Computed values

orthorhombic CsSnBr3 (Pnma) was studied in r²SCAN+rVV10, where its volume per atom equals 38.0 Å³ per atom.